C12H16CoN6O2S2 (space group P-1) | HSE06 | calculated least direct gap: 3.12 eV
tetragonal Ca2ScRh7P3 (space group I-4m2) | r²SCAN | density: 7.43 g/cm³
orthorhombic Sr2PbS3 (space group Immm) | r²SCAN with spin–orbit coupling | valence spin splitting: 0.00 meV | valence spin splitting coefficient α: 0.00 eV Å | conduction spin splitting: 0.00 meV | conduction spin splitting coefficient α: 0.00 eV Å
Y2HfPt3Si4 (space group P-4m2) | r²SCAN | mean Bader basin volume (Y): 15.3 Å³ | mean Bader basin volume (Hf): 14.3 Å³ | mean Bader basin volume (Pt): 25.6 Å³ | mean Bader basin volume (Si): 14.7 Å³
rhombohedral TlLuTe2 (space group R-3m) | r²SCAN+rVV10 | field gradient Vzz (Te): 3.44 ×10²¹ V/m² | field gradient's asymmetry (Te): 0.00
monoclinic Ba2Fe2O5 (space group C2/c) | r²SCAN+U | distance to the next valence band of its spin: 0.03 eV
orthorhombic EuZn2Si2O7 (space group Cmcm) | r²SCAN | resistivity times mean free path along worst axis: 723 ×10⁻¹⁶ Ω m²
orthorhombic YSc2Cu4Ge4 (space group Immm) | r²SCAN | reflectance (450 nm): 50 % | reflectance (550 nm): 50 % | reflectance (633 nm): 50 % | reflectance (650 nm): 50 %
monoclinic Na2AgU2Se6 (space group C2/m) | r²SCAN+rVV10 | calculated band gap: 0.17 eV
trigonal LaAuSb (space group P3m1) | r²SCAN+rVV10 | absorption of a small sphere in water (400 to 700 nm): 14 μm²/μm³ | absorption of a small sphere in water (700 to 1350 nm): 4.1 μm²/μm³
orthorhombic ZnBr2·2H2O (space group Immm) | r²SCAN+rVV10 | mean Bader basin volume (Zn): 12.0 Å³ | mean Bader basin volume (O): 18.0 Å³ | mean Bader basin volume (H): 2.4 Å³ | mean Bader basin volume (Br): 38.9 Å³
tetragonal CaPd8Pt4 (space group I4/mmm) | r²SCAN | resistivity times mean free path along worst axis: 14.7 ×10⁻¹⁶ Ω m²
orthorhombic WFe4Ge (space group Imma) | r²SCAN | electrons per atom (filled shells, Ge 4p): 3.3 | band centre from the Fermi level (filled shells, Ge 4p): -4.51 eV
tetragonal Ti4MnIr (space group P4/mmm) | r²SCAN | colour CIELAB (L*): 80 | colour CIELAB (a*): -1 | colour CIELAB (b*): 5 | colour CIELAB (C*): 5
monoclinic Sc6As3Se2S (space group C2/m) | r²SCAN | permittivity at 633 nm (ε1): 5.8 | permittivity at 633 nm (ε2): 5.1
orthorhombic CsGdCdO3 (space group Cmcm) | r²SCAN | hole mass (along c): 2.9 m_e | hole mass (along a): 3.0 m_e
Sc3RhAl3Ge2 (space group P-62m) | r²SCAN | wavelength (dip in reflectance): 420 nm | reflectance (dip in reflectance): 47 %
PtScF7 (space group P21/c) | r²SCAN | formation energy: -2.71 eV/atom
cubic ScMgPtAu (space group F-43m) | r²SCAN | mean Bader charge (Sc): 1.69 e | mean Bader charge (Mg): 1.61 e | mean Bader charge (Pt): -1.82 e | mean Bader charge (Au): -1.47 e
Sr2TaVO6 (space group I4/m) | r²SCAN+U | mean Bader charge (Sr): 1.63 e | mean Bader charge (Ta): 2.96 e | mean Bader charge (V): 1.99 e | mean Bader charge (O): -1.37 e
tetragonal Ba2AmS6 (space group P4_2/nmc) | r²SCAN+rVV10 | mean Bader basin volume (Ba): 26.1 Å³ | mean Bader basin volume (Am): 17.9 Å³ | mean Bader basin volume (S): 27.0 Å³
Sr3Pt2Zn3 (space group Cmcm) | r²SCAN | interband ε2 (3 eV): 7.5 | interband ε2 (5 eV): 4.0
monoclinic Li3CrF6 (space group C2/c) | HSE06 | sizes of the largest moments within atomic spheres (Cr): 2.42 μB
trigonal Fr2NaCrH6 (space group P-3m1) | r²SCAN | electron effective mass: 1.00 m_e
tetragonal Cu6NbO8 (space group I422) | HSE06 | sizes of the largest moments within atomic spheres (Cu): 0.69 μB | sizes of the largest moments within atomic spheres (Nb): 0.55 μB
MnCo3 (space group P-6m2) | r²SCAN | density: 8.34 g/cm³
PdAg2 (space group I4/mmm) | r²SCAN | reflectance (450 nm): 52 % | reflectance (550 nm): 59 % | reflectance (633 nm): 59 % | reflectance (650 nm): 60 %
Sc2ZrNiAg2Al3 (space group Amm2) | r²SCAN | field gradient Vzz (Sc): -1.31 ×10²¹ V/m² | field gradient's asymmetry (Sc): 0.19 | quadrupole coupling size (Sc): 6.95 MHz | highest NQR line (Sc): 1.48 MHz | field gradient Vzz (Zr): -1.29 ×10²¹ V/m² | field gradient's asymmetry (Zr): 0.16
triclinic AgGaI2Br2 (space group P1) | r²SCAN+rVV10 | mean Bader charge (Ag): 0.41 e | mean Bader charge (Ga): 1.22 e | mean Bader charge (I): -0.32 e | mean Bader charge (Br): -0.49 e
Ba2CaOsN4 (space group Pmmn) | r²SCAN shifted to the HSE06 gap | calculated onset above band gap: 0.06 eV | onset of direct absorption at 10 per μm: 1.16 eV | direct absorption at 589 nm: 18 per μm | efficiency of an ideal solar cell 0.5 μm thick by direct absorption: 30.6 %
tetragonal Fe3Co4Pt (space group P4/mmm) | r²SCAN | reflectance (450 nm): 54 % | reflectance (550 nm): 57 % | reflectance (633 nm): 60 % | reflectance (650 nm): 61 %
Ca2Pt4AgSn3 (space group P-4m2) | r²SCAN | resistivity times mean free path along worst axis: 24.9 ×10⁻¹⁶ Ω m²